| crystal | symmetry | functional | remark | result | experiment |
|---|---|---|---|---|---|
| Sr$_{2}$P$_{7}$Br | P2$_{1}$3, No. 198 | hybrid DFT (HSE06) | - | electronic dielectric constant 5.93; refr. index 2.44; birefringence magnitude 0.000; electronic zero-frequency reflectivity R(0) 0.175; electronic polarizability α$_{e}$ 35.9 Å³ per formula unit | - |
| Lu2Cu(SO4)2(TeO3)2 | P-1 | r2SCAN and HSE06 | - | electronic dielectric constant 3.14; ionic permittivity 5.67; refr. index 1.77; birefringence magnitude 0.137; electronic zero-frequency reflectivity R(0) 0.078; electronic polarizability α$_{e}$ 29.3 Å³ per formula unit | - |
| rock-salt PbTe | Fm-3m | r2SCAN and r2SCAN+rVV10 | - | electronic dielectric constant 23.5; ionic permittivity 247; refr. index 4.84; birefringence magnitude 0.000; electronic zero-frequency reflectivity R(0) 0.433; electronic polarizability α$_{e}$ 14.4 Å³ per formula unit | electronic permittivity = 33.4 (5e+17 carriers per cm³, 300 K, p-type), refractive index = 5.48 (at 18520 nm) |
| Be$_{2}$Ge$_{2}$AsP$_{3}$ | C2, No. 5 | DFT (r2SCAN) | - | electronic dielectric constant 9.96; ionic permittivity 1.14; refr. index 3.16; birefringence magnitude 0.047; electronic zero-frequency reflectivity R(0) 0.269; electronic polarizability α$_{e}$ 25.8 Å³ per formula unit | - |
| Gd$_{2}$SrO$_{4}$ | Fd$\bar{3}$m, No. 227 | hybrid DFT (HSE06) | - | electronic dielectric constant 3.42; refr. index 1.85; birefringence magnitude 0.000; electronic zero-frequency reflectivity R(0) 0.089; electronic polarizability α$_{e}$ 13.0 Å³ per formula unit | - |
| CoSb$_{2}$O$_{6}$ | P$\bar{3}$1m, No. 162 | r2SCAN+U and HSE06 | - | electronic dielectric constant 3.85; ionic permittivity 6.36; refr. index 1.96; birefringence magnitude 0.159; electronic zero-frequency reflectivity R(0) 0.105; electronic polarizability α$_{e}$ 12.2 Å³ per formula unit | - |
| NaCl-type LiBr | - | hybrid DFT (HSE06) | - | electronic dielectric constant 3.24; refr. index 1.80; birefringence magnitude 0.000; electronic zero-frequency reflectivity R(0) 0.082; electronic polarizability α$_{e}$ 4.20 Å³ per formula unit | electronic permittivity = 3.16 (square of refractive index), refractive index = 1.784 (NaCl type, at 589 nm, 291 K) |
| Cr$_{2}$Sr$_{3}$O$_{8}$ | P1, No. 1 | hybrid DFT (HSE06) | - | electronic dielectric constant 3.68; refr. index 1.92; birefringence magnitude 0.015; electronic zero-frequency reflectivity R(0) 0.099; electronic polarizability α$_{e}$ 20.3 Å³ per formula unit | - |
| Cu$_{3}$TeS$_{3}$F | R3m, No. 160 | DFT (r2SCAN) | - | electronic dielectric constant 9.61; ionic permittivity 4.83; refr. index 3.10; birefringence magnitude 0.661; electronic zero-frequency reflectivity R(0) 0.262; electronic polarizability α$_{e}$ 26.2 Å³ per formula unit | - |
| quadruple perovskite ErCu3Fe4O12 | - | hybrid DFT (HSE06) | - | electronic dielectric constant 7.87; refr. index 2.81; birefringence magnitude 0.000; electronic zero-frequency reflectivity R(0) 0.225; electronic polarizability α$_{e}$ 33.0 Å³ per formula unit | - |
| Na6MnS4 | P63mc | r2SCAN and HSE06 | - | electronic dielectric constant 3.55; ionic permittivity 4.31; refr. index 1.88; birefringence magnitude 0.018; electronic zero-frequency reflectivity R(0) 0.094; electronic polarizability α$_{e}$ 26.3 Å³ per formula unit | - |
| CaN$_{4}$H$_{16}$B$_{2}$ | C2/m, No. 12 | r2SCAN and r2SCAN+rVV10 | - | electronic dielectric constant 2.63; ionic permittivity 2.71; refr. index 1.62; birefringence magnitude 0.036; electronic zero-frequency reflectivity R(0) 0.056; electronic polarizability α$_{e}$ 15.1 Å³ per formula unit | - |
| Y2Se2S | Cmcm | hybrid DFT (HSE06) | - | electronic dielectric constant 7.00; refr. index 2.64; birefringence magnitude 0.068; electronic zero-frequency reflectivity R(0) 0.204; electronic polarizability α$_{e}$ 19.7 Å³ per formula unit | - |
| Co$_{4}$Y$_{2}$Ba$_{6}$O$_{15}$ | P2/c, No. 13 | r2SCAN+U and PBEsol+U | - | electronic dielectric constant 5.16; ionic permittivity 16.6; refr. index 2.27; birefringence magnitude 0.076; electronic zero-frequency reflectivity R(0) 0.151; electronic polarizability α$_{e}$ 60.6 Å³ per formula unit | - |
| α-ZnP$_{2}$O$_{6}$ | - | hybrid DFT (HSE06) | - | electronic dielectric constant 2.68; refr. index 1.64; birefringence magnitude 0.017; electronic zero-frequency reflectivity R(0) 0.059; electronic polarizability α$_{e}$ 8.78 Å³ per formula unit | ZnP2O6 (amorphous): refractive index = 1.526 (at 546.06 nm, melt-quenched glass) |
| MnPt3O8 | R-3m | hybrid DFT (HSE06) | - | electronic dielectric constant 6.65; refr. index 2.58; birefringence magnitude 1.144; electronic zero-frequency reflectivity R(0) 0.195; electronic polarizability α$_{e}$ 21.5 Å³ per formula unit | - |
| Ba2ErCl7 | P21/c | hybrid DFT (HSE06) | - | electronic dielectric constant 3.11; refr. index 1.76; birefringence magnitude 0.020; electronic zero-frequency reflectivity R(0) 0.076; electronic polarizability α$_{e}$ 26.9 Å³ per formula unit | - |
| CaScMo2O8 | I-4 | r2SCAN+U and HSE06 | - | electronic dielectric constant 4.61; ionic permittivity 14.9; refr. index 2.15; birefringence magnitude 0.047; electronic zero-frequency reflectivity R(0) 0.133; electronic polarizability α$_{e}$ 18.5 Å³ per formula unit | - |
| Mn$_{2}$CaF$_{6}$ | P4$_{2}$/mnm, No. 136 | hybrid DFT (HSE06) | - | electronic dielectric constant 2.16; refr. index 1.47; birefringence magnitude 0.030; electronic zero-frequency reflectivity R(0) 0.036; electronic polarizability α$_{e}$ 8.39 Å³ per formula unit | - |
| BiGa2BO6 | C2/c | DFT (r2SCAN) | has imaginary modes | electronic dielectric constant 4.10; refr. index 2.03; birefringence magnitude 0.091; electronic zero-frequency reflectivity R(0) 0.115; electronic polarizability α$_{e}$ 14.7 Å³ per formula unit; max. polar LO freq. 1102 1/cm | - |
| alluaudite-type NaMn$_{3}$H$_{2}$P$_{3}$O$_{12}$ | - | hybrid DFT (HSE06) | - | electronic dielectric constant 2.77; refr. index 1.66; birefringence magnitude 0.041; electronic zero-frequency reflectivity R(0) 0.062; electronic polarizability α$_{e}$ 20.3 Å³ per formula unit | - |
| SnSr$_{6}$O$_{8}$ | Fm$\bar{3}$m, No. 225 | DFT (r2SCAN) | - | electronic dielectric constant 3.35; ionic permittivity 8.74; refr. index 1.83; birefringence magnitude 0.000; electronic zero-frequency reflectivity R(0) 0.086; electronic polarizability α$_{e}$ 27.3 Å³ per formula unit | - |
| SrTe$_{2}$F$_{10}$ | C2/c, No. 15 | r2SCAN and r2SCAN+rVV10 | - | electronic dielectric constant 2.58; ionic permittivity 6.93; refr. index 1.61; birefringence magnitude 0.079; electronic zero-frequency reflectivity R(0) 0.054; electronic polarizability α$_{e}$ 14.8 Å³ per formula unit | - |
| CaAg2SnS4 | I-42m | hybrid DFT (HSE06) | - | electronic dielectric constant 5.21; refr. index 2.28; birefringence magnitude 0.002; electronic zero-frequency reflectivity R(0) 0.153; electronic polarizability α$_{e}$ 28.0 Å³ per formula unit | - |
| Zn3InGaO6 | R3m | hybrid DFT (HSE06) | - | electronic dielectric constant 3.76; refr. index 1.94; birefringence magnitude 0.005; electronic zero-frequency reflectivity R(0) 0.102; electronic polarizability α$_{e}$ 14.8 Å³ per formula unit | - |
| V$_{2}$Te$_{2}$O$_{7}$F$_{2}$ | P$\bar{1}$, No. 2 | r2SCAN+U+rVV10 and HSE06 | - | electronic dielectric constant 4.10; ionic permittivity 11.7; refr. index 2.02; birefringence magnitude 0.243; electronic zero-frequency reflectivity R(0) 0.115; electronic polarizability α$_{e}$ 20.1 Å³ per formula unit | - |
| AgCaGe$_{2}$O$_{6}$ | C2/c, No. 15 | r2SCAN and HSE06 | - | electronic dielectric constant 3.83; refr. index 1.96; birefringence magnitude 0.280; electronic zero-frequency reflectivity R(0) 0.105; electronic polarizability α$_{e}$ 15.9 Å³ per formula unit; max. polar LO freq. 875 1/cm | - |
| Nb$_{2}$ZnSr$_{3}$O$_{9}$ | P$\bar{3}$m1, No. 164 | DFT (r2SCAN) | has imaginary modes | electronic dielectric constant 4.47; refr. index 2.12; birefringence magnitude 0.026; electronic zero-frequency reflectivity R(0) 0.128; electronic polarizability α$_{e}$ 24.9 Å³ per formula unit; max. polar LO freq. 849 1/cm | - |
| InSbS | C2/m | r2SCAN and r2SCAN+rVV10 | - | electronic dielectric constant 8.23; ionic permittivity 2.89; refr. index 2.87; birefringence magnitude 0.499; electronic zero-frequency reflectivity R(0) 0.233; electronic polarizability α$_{e}$ 14.9 Å³ per formula unit | - |
| Ba2LaNbO6 | C2/m | DFT (r2SCAN) | - | electronic dielectric constant 4.49; ionic permittivity 43.3; refr. index 2.12; birefringence magnitude 0.018; electronic zero-frequency reflectivity R(0) 0.129; electronic polarizability α$_{e}$ 20.8 Å³ per formula unit | - |
| Ag$_{2}$Ba$_{2}$SeSF$_{2}$ | P4mm, No. 99 | DFT (r2SCAN) | - | electronic dielectric constant 4.88; ionic permittivity 10.0; refr. index 2.21; birefringence magnitude 0.252; electronic zero-frequency reflectivity R(0) 0.142; electronic polarizability α$_{e}$ 23.5 Å³ per formula unit | - |
| Ge$_{5}$Si$_{11}$ | P1, No. 1 | DFT (r2SCAN) | - | electronic dielectric constant 12.6; ionic permittivity 0.02; refr. index 3.55; birefringence magnitude 0.007; electronic zero-frequency reflectivity R(0) 0.314; electronic polarizability α$_{e}$ 63.4 Å³ per formula unit | - |